Calculated properties

At the PBEsol level, Fe1 Ni6 Pd1 [P4/mmm] shows a net magnetic moment of 0.8 μB per atom. At the GAM level, Br4 Cd1 V1 [C2/m] (spins up-up-down) shows a net magnetic moment of 0.2 μB per atom. According to SOGGA11, Fe2 Mg1 O9 Sr3 [P-3m1] (-1.5% biaxial strain in the (0001) plane) has a net magnetic moment of 0.0 μB per atom. According to optB88-vdW+SOC, Co1 Ge1 Ni2 [P4/mmm] (on the lattice of CoNi2Sn) has a net magnetic moment of 0.3 μB per atom. According to PBEsol+SOC, CoPt2Pd2 [I4/mmm] (at 15 GPa) has a net magnetic moment of 0.5 μB per atom. According to WC, double perovskite Ba2FeMoO6 [Fm-3m] has a net magnetic moment of 0.4 μB per atom. As measured, Ba2FeMoO6 (Fm-3m) has a saturation moment per atom of 0.3 μB (double perovskite, polycrystal, high-field value, low temperature, SQUID magnetometry). According to PBEsol, Fe2Rh3Pt2 [C2/m] (on the lattice of Ir2Rh3Pt2) has a net magnetic moment of 1.0 μB per atom. According to HSE06, Co4Pd3Ni3 [P3m1] (+1% uniaxial strain along [11-20]) has a net magnetic moment of 1.2 μB per atom.